{"compound": "NiNb5", "space_group": "Cmmm, No. 65", "method": "r2SCAN meta-GGA", "absorption of a small sphere in water (400 to 700 nm) [μm²/μm³]": 11, "absorption of a small sphere in water (700 to 1350 nm) [μm²/μm³]": 2.3}
{"compound": "Hf3Po2", "space_group": "I4/mmm, No. 139", "method": "r2SCAN+rVV10", "absorption of a small sphere in water (400 to 700 nm) [μm²/μm³]": 9.4, "absorption of a small sphere in water (700 to 1350 nm) [μm²/μm³]": 5.2}
{"compound": "WNb2Ta", "space_group": "P2/m, No. 10", "method": "r2SCAN meta-GGA", "absorption of a small sphere in water (400 to 700 nm) [μm²/μm³]": 13, "absorption of a small sphere in water (700 to 1350 nm) [μm²/μm³]": 5.0}
{"compound": "Zr2Hf5N2", "space_group": "C2/m, No. 12", "method": "r2SCAN meta-GGA", "absorption of a small sphere in water (400 to 700 nm) [μm²/μm³]": 17, "absorption of a small sphere in water (700 to 1350 nm) [μm²/μm³]": 5.6}
{"compound": "Al2RhMgBa", "space_group": "P4/mmm, No. 123", "method": "r2SCAN meta-GGA", "absorption of a small sphere in water (400 to 700 nm) [μm²/μm³]": 11, "absorption of a small sphere in water (700 to 1350 nm) [μm²/μm³]": 4.8}
{"compound": "Ba3Ag4Ge2", "space_group": "C2/m", "method": "r2SCAN meta-GGA", "absorption of a small sphere in water (400 to 700 nm) [μm²/μm³]": 30, "absorption of a small sphere in water (700 to 1350 nm) [μm²/μm³]": 5.9}
{"compound": "AgCu9", "space_group": "Pmmm, No. 47", "method": "r2SCAN meta-GGA", "absorption of a small sphere in water (400 to 700 nm) [μm²/μm³]": 29, "absorption of a small sphere in water (700 to 1350 nm) [μm²/μm³]": 1.2}
{"compound": "Zr4InSi", "space_group": "P4/mcc", "method": "r2SCAN meta-GGA", "absorption of a small sphere in water (400 to 700 nm) [μm²/μm³]": 18, "absorption of a small sphere in water (700 to 1350 nm) [μm²/μm³]": 5.4}